Calculated properties

monoclinic (P21/c) Hf0.5Zr0.5O2 with Ag on 6.25% of the cation sites and compensating vacancies on 4.69% of the O sites, stress-free, one quasi-random Hf15Zr15Ag2O61 cell by HSE06 hybrid DFT (remark: not checked against measurements) => shortest axis of the pseudocubic unit cell 5.143 angstrom, intermediate axis length of the pseudocubic unit cell 5.190 angstrom, longest pseudocubic lattice parameter 5.325 angstrom
HfB₂ (P6/mmm), Hf-site Zr, rich limits set by the pure elements or spontaneous vacancies, ignoring other compounds by optB86b-vdW on r2SCAN geometries (remark: not checked against measurements; may not be converged with the cell's size) => solution energy of Zr under Hf-rich conditions, relative to bulk Zr -0.03 eV, solution energy of Zr under B-rich conditions, relative to bulk Zr -3.15 eV
amorphous Ru54Ta36C10, melt-quenched by DFT (PBEsol) (remark: a learned potential made the glass) => mass density ρ 13.9 g/cc
H₂O on CH₂CHCH₂/Ru(0001) at a precoverage of 2.9 CH₂CHCH₂/nm², 1.02 nm² cell by RPBE//rev-vdW-DF2 (remark: the same calculation in rev-vdW-DF2 missed its lab check on clean surfaces; it binds differently on the clean surface) => coverage-induced change in adsorption energy from the clean surface (positive if weaker) 0.32 eV
vacancy on the Si sublattice near the nitrided SiO₂/4H-SiC interface on the polar faces, 3.2 Å into the 4H-SiC from interface 1, the Si face, (0001), of 4H-SiC against nitrided SiO2, at a site bonded to 4 C by TASK (remark: one site in one model; the same calculation in HSE06 missed its lab check) => Fermi level above the 4H-SiC VBM at which charge states -2 and -3 have equal formation energy 2.40 eV, Fermi level above the 4H-SiC VBM at which charge states -3 and -4 have equal formation energy 2.92 eV
aqueous cleavage of the Si-Si bond of SiF3-SiH2PH2 (a cluster model of phosphorus-doped silicon) by HF, 3 further explicit waters, etchant at 1 mol/L, associative path by DLPNO-CCSD(T)/CBS//B3LYP-D4 plus ωB97M-V/SMD solvation (remark: this method missed its lab check; the change with temperature is unreliable) => log10 of the Eyring rate constant per bond (s⁻¹) at 80 °C and 1 M etchant -6.5
c-BN, N-on-B antisite defect, charge -1, spin 1/2, about Cs symmetry, nucleus: B with 4 N at 1.48 to 1.58 Å, 1.48 Å from the atom with the most spin, mean of 2 alike by r2SCAN on HSE06 geometries => ¹¹B nuclear quadrupole coupling eQV_zz/h -0.82 MHz, spin density integrated over the atom's Voronoi cell 0.000 electrons
Ir(111) precovered with 0.25 ML O at fcc hollow sites in a (2×2) arrangement, plus 23.6 adsorbed F per nm², 1.02 nm² cell by r2SCAN+rVV10 (remark: a rebuilt layer, which a real surface needn't reach) => average Bader charge, before surface modification, on surface Ir atoms that receive 1 added F 0.09 e, avg. Bader partial charge, surface Ir carrying 1 added F, after modification 0.34 e, starting mean length of the surviving Ir–Ir back bonds at surface Ir to which 1 added F will be bonded 2.702 angstrom, average backbond length to Ir after the modification for surface Ir bound to 1 of the added F (intact backbonds only) 2.694 angstrom
aqueous-phase oxidation of Ge(SiH₃)₂(OH)-SiH₃ at its Ge-Si bond by a peracetic acid/HF mixture (SiGe cluster model), 3 further explicit waters, etchant at 1 mol/L, its parts already together, one-step oxidation by r2SCAN-D4/SMD//B3LYP-D4 (remark: this method missed its lab check; the change with temperature is unreliable; ωB97M-V's barriers for Ge and SiGe are far above those from measured etch rates) => log10 of the pseudo-first-order Eyring rate constant per bond in s⁻¹ at 80 °C and 1 mol/L preassociated etchant 4.3
fluorinated β-Ga₂O₃(010) with 11.6 F/nm², reaction Ga(THF)2* + 3 F* → Ga vacancy + GaF3(THF)2(g) at a top Ga atom (originally bonded to 3 F and 2 O), 1.37 nm² cell by HSE06-D3(BJ)//r2SCAN+rVV10 (remark: not checked against measurements; a state may be metastable; the surface is metastable, as it has a lower form) => E_des of the etch product 4.21 eV
Ni₂Al₃ (P-3m1), Li diffusion by exchange with a vacancy, on Al's site, paired with a vacancy of Al by RPBE on r2SCAN geometries (remark: not checked against measurements; an upper bound; activation energies built on it missed their lab check) => barrier to migration parallel to the (001) plane 0.79 eV, upper-bound activation energy for migration in three dimensions 1.05 eV, E_saddle,max (solute hops) − E_min (solute–vacancy pair) 0.22 eV
substitutional Tl at the Σ9 (221)[1-10] symmetric tilt grain boundary of fcc Au, one Tl atom per 0.51 nm² of boundary, pulled along its normal at 0 K with the lateral lattice held, 76-site bicrystal 5.8 Å across at its narrowest with boundaries 13 Å apart by r2SCAN meta-GGA (remark: not checked against measurements) => last normal stress before it first gives way 6.0 GPa
amorphous-phase HfSiO₄, reaction Si-O + H2S → Si-SH + H-O of one molecule with one Si-O bond, at one 1.65 Å bond picked as typical, with the attacked Si bonded to 4 O, and the leaving O to 1 Si and 2 Hf at angles of 95° and 127° to the bond by PBE0-D3(BJ) on r2SCAN+rVV10 geometries (remark: a learned potential made the glass; the molecule splits at another bond first) => computed cell bandgap at the Γ point after the reaction 6.46 eV
In-site-doped InGaZnO₄ (R3m, B/(B + In) = 6.25 at.%, N_B = 7.7×10²⁰ cm⁻³), crystal with Ga and Zn in separate layers, periodic array of neutral dopants, at the undoped r2SCAN lattice, site symmetry 3m, no spin-orbit coupling by r2SCAN meta-GGA (remark: the same calculation in HSE06 missed its lab check; another form is close in energy, and other methods may prefer it) => computed shift in bandgap energy from the undoped to the doped crystal (host-like band edges) -0.022 eV
Ta₄N₃ (I4/mmm), F interstitial, most stable site, F next to 5 Ta and 3 N by r2SCAN meta-GGA => ħω_min of the three F normal modes (frozen host) 24 meV, ħω_2 of F in the frozen host (ω1 ≤ ω2 ≤ ω3) 31 meV, highest vibrational mode energy ħω of F (host atoms fixed) 68 meV
aqueous conversion of [Fe(C2H7O7P2)(H2O)5]⁺ (octahedral, quintet, ligand bound by 1 phosphoryl O, protonated at alcohol O and phosphoryl O ×3) to [Fe(C2H7O7P2)(H2O)4]⁺ (octahedral, quintet, ligand bound by 2 phosphoryl O, protonated at alcohol O and phosphoryl O ×3), balanced by liquid water; ligand, in any protonation state: 1-hydroxyethane-1,1-diphosphonate by PBE0-D3(BJ)/SMD//B3LYP-D4 with no outer waters (remark: not checked against measurements) => standard Gibbs energy change at 25 °C -6.0 kJ/mol
In-Ga-Zn oxide (amorphous, 4:2:3 metal atomic ratio), O atom (bonded to 2 In and 2 Zn; 2.78 Å from the defect) at an O vacancy holding one H (charge -1; as H on metal; the missing O was bonded to 1 In, 1 Ga and 2 Zn; nearest metals Zn at 1.6 Å, Ga at 1.7 Å, Zn at 2.0 Å, In at 2.6 Å and Zn at 3.2 Å) by r2SCAN meta-GGA (remark: such values missed their lab check; a learned potential made the glass; it may ionize in a larger cell; metals trap two of the electrons, and in HSE06 such forms are almost never as stable as charge +1) => NQCC C_Q for ¹⁷O -3.38 MHz, η (EFG) 0.73
gas-phase WF₅⁺ production via e⁻ + WF₅(NH₂) → WF₅⁺ + NH₂ + 2e⁻ by CCSD(T)//ωB97X-D3(BJ) (remark: not checked against measurements) => reaction threshold energy from thermochemistry at 0 K 12.49 eV
amorphous In-Ga mixed oxide with a molar In-to-Ga ratio of 1:1, In atom (neighbours O at 2.05, 2.10, 2.14 and 2.35 Å; H at 1.80 Å; nearest metal Ga at 3.15 Å; 1.8 Å from the defect) at interstitial H (charge -1; as H on metal; nearest metals In at 1.8 Å, In at 2.0 Å, Ga at 3.1 Å, Ga at 3.5 Å and Ga at 3.7 Å) by HSE06 ΔSCF on r2SCAN geometries (remark: not checked against measurements; a learned potential made the glass; usually not the lowest form at this charge; without the cell's charged background, about 0.2 eV higher per unit of positive charge) => In 3d chemical shift in binding energy, referenced to the average of all In sites in the defect-free film 0.01 eV
GaN(000-1):H, reaction SiH2Cl2(g) + H* → SiH2Cl* + HCl(g) (exchange with a surface group; the molecule's Cl atom bonds to the surface group's H atom, and the rest of the molecule stays on the surface) at a surface N atom, H on three top atoms in four, 1.05 nm² cell by RPBE//r2SCAN+rVV10 (remark: not checked against measurements; the products lie above the transition state; the saddle covers only part of the step) => transition-state energy relative to the adsorbed state 0.10 eV, ΔETS with reactants at infinite separation as reference -0.41 eV, overall energy barrier including desorption (largest rise from any state to a later one) 1.32 eV
unmodified silver (111), ordered monolayer of the carboxylic acid C13H23F3O2 (R-COOH → RCOO* + ½ H2, R = 12,12,12-trifluorododecyl), 3.97 molecules per nm², 2 per cell by BEEF-vdW on rev-vdW-DF2 geometries (remark: not checked against measurements) => reaction energy per molecule relative to the uncoated surface and gas-phase molecules (negative = favorable) -0.91 eV, substrate work function before coating 4.67 eV
In-Ga-Zn oxide (amorphous, 3:2:1 metal atomic ratio), O atom (bonded to 1 In and 2 Ga at 1.82 to 2.11 Å), defect-free, quenched sample 4 by r2SCAN with semicore states (remark: such values missed their lab check; a learned potential made the glass) => NQCC C_Q for ¹⁷O 3.65 MHz
Mo (Im-3m), ordered alloy with P on 1 of 16 Mo sites, neutral Mo15P cell of symmetry Pm-3m, in tension along [100], other stresses relaxed by RPBE => tensile stress (true) at 1% extension 2.83 GPa, tensile stress (true) at 2.5% extension 6.69 GPa, tensile stress (true) at 5% extension 12.3 GPa, tensile stress (true) at 7.5% extension 16.8 GPa, tensile stress (true) at 10% extension 20.3 GPa, tensile stress (true) at 11.2% extension 21.3 GPa
amorphous In-Ga oxide (In:Ga = 2:1), In atom (neighbours O at 2.11, 2.20, 2.38, 2.39, 2.48 and 2.60 Å; H at 1.75 Å; nearest metal In at 3.06 Å; 1.75 Å from the defect) at interstitial H (charge -1; as H on metal; nearest metals In at 1.7 Å, Ga at 2.6 Å, In at 2.8 Å, In at 3.0 Å and In at 3.4 Å) by HSE06 on r2SCAN geometries (remark: such values missed their lab check, which had only other elements; a learned potential made the glass; usually not the lowest form at this charge; includes a lasting rearrangement of the glass) => QCC C_Q for In-115 -364 MHz, η (EFG) 0.85